First-principles data

At the DFT (r2SCAN) level, NbSeBr in #2 shows a magnetic moment of 0.00 μB/atom. According to DFT (PBE), Ba3CaSi2 in #11 has a magnetic moment of 0.00 μB/atom. According to DFT (PBE), NbO in P-62m has a magnetic moment of 0.00 μB/atom. At the r2SCAN+rVV10 level, cubic K2Sn2O3 shows a magnetic moment of 0.00 μB/atom. According to r2SCAN+rVV10, GdCoZnGa3 in Cmcm has a magnetic moment of 0.00 μB/atom. According to DFT (r2SCAN), Ti2As in #139 has a magnetic moment of 0.00 μB/atom. At the DFT (PBE) level, Ca6Cu2Sn7 in #12 shows a magnetic moment of 0.00 μB/atom. At the DFT (r2SCAN) level, RbLiP2S6 in C2 shows a magnetic moment of 0.00 μB/atom. According to DFT (PBE), InBF4 in #88 has a magnetic moment of 0.00 μB/atom. According to r2SCAN+D3, RbBr·H2O in #51 has a magnetic moment of 0.00 μB/atom. At the DFT (r2SCAN) level, AlHTe in #98 shows a magnetic moment of 0.00 μB/atom. At the r2SCAN+U level, FeB2O3F2 in C2 shows a magnetic moment of 0.00 μB/atom. At the DFT (r2SCAN) level, CaPrMn2O6 in #11 (remark: 4f moments left out) shows a magnetic moment of 0.70 μB/atom. Experiment gives Pr0.5Ca0.5MnO3 (alloy, perovskite, Pnma) a saturation moment per atom of 0.68 μB (single crystal, in a saturating field, 1.4 K, field-induced ferromagnetic phase above 25 T, extrapolated to zero field; ground state antiferromagnetic, pulsed-field induction magnetization). At the DFT (r2SCAN) level, KRuIrSb2 in #129 shows a magnetic moment of 0.00 μB/atom. According to HSEsol, CsAuTe in #63 has a magnetic moment of 0.00 μB/atom. According to DFT (r2SCAN), GdCuPb in #194 has a magnetic moment of 0.00 μB/atom. At the r2SCAN+D4 level, ScSI in Pmmn shows a magnetic moment of 0.00 μB/atom. At the r2SCANh level, Ba2CaPoO6 in R-3 shows a magnetic moment of 0.00 μB/atom. At the DFT (r2SCAN) level, Mg2Mn2Fe6As5 in P4 shows a magnetic moment of 0.58 μB/atom. At the r2SCAN+rVV10 level, Cr4C2SCl2 in #194 shows a magnetic moment of 0.00 μB/atom. According to DFT (r2SCAN), U3TaN4 in #139 has a magnetic moment of 0.56 μB/atom. According to DFT (r2SCAN), CaGdMg2Au4 in #123 has a magnetic moment of 0.94 μB/atom. According to DFT (r2SCAN), Sr3MoO6 in P-1 has a magnetic moment of 0.00 μB/atom. According to DFT (r2SCAN), Y4Rh4Si7 in #63 has a magnetic moment of 0.00 μB/atom.